Simulation summary

Q: What does r²SCAN give for orthorhombic Sr₅YZn₆ (space group Cmmm)?
A: The bulk resistivity times mean free path along the axis where the product is largest is 25.4 ×10⁻¹⁶ Ω m².

Q: What does r2SCAN+rVV10 give for monoclinic Y₄RhTe₃ (space group P2/c)?
A: The bulk resistivity times mean free path along the axis where the product is largest is 56.0 ×10⁻¹⁶ Ω m².

Task: estimate the r²SCAN result for triclinic Ni₂Pd₆Cu₃ (space group P1̄).
Answer: bulk resistivity times mean free path along the axis where the product is largest 16.2 ×10⁻¹⁶ Ω m² and charge-current spin polarization P_j 49 %

Task: estimate the r²SCAN result for orthorhombic Zr₃Ir₂Si₃ (space group Cmcm).
Answer: bulk resistivity times mean free path along the axis where the product is largest 18.5 ×10⁻¹⁶ Ω m²

Q: What does r²SCAN give for CeAu2Al2 (space group P4/nmm)?
A: The bulk resistivity times mean free path along the axis where the product is largest is 24.7 ×10⁻¹⁶ Ω m².

Task: estimate the r²SCAN result for orthorhombic CaYNi₂Ge₄ (space group Amm2).
Answer: bulk resistivity times mean free path along the axis where the product is largest 27.6 ×10⁻¹⁶ Ω m²

Task: estimate the r²SCAN result for Hf3CuAu2Al3 (space group P-62m).
Answer: bulk resistivity times mean free path along the axis where the product is largest 38.7 ×10⁻¹⁶ Ω m²

Q: What does r²SCAN give for orthorhombic LaMg₅ (space group Cmmm)?
A: The bulk resistivity times mean free path along the axis where the product is largest is 22.7 ×10⁻¹⁶ Ω m².

Q: What does r²SCAN give for orthorhombic CuAgSn (space group Immm)?
A: The bulk resistivity times mean free path along the axis where the product is largest is 12.0 ×10⁻¹⁶ Ω m².

Task: estimate the r²SCAN result for monoclinic SrNiGe (space group C2/m).
Answer: bulk resistivity times mean free path along the axis where the product is largest 41.0 ×10⁻¹⁶ Ω m²

Q: What does r²SCAN give for tetragonal Cu₃GeSe₄ (space group I4̄2m)?
A: The bulk resistivity times mean free path along the axis where the product is largest is 23.7 ×10⁻¹⁶ Ω m².

Task: estimate the r²SCAN result for monoclinic V₄Ga₃Al₂ (space group C2/m).
Answer: bulk resistivity times mean free path along the axis where the product is largest 92.6 ×10⁻¹⁶ Ω m²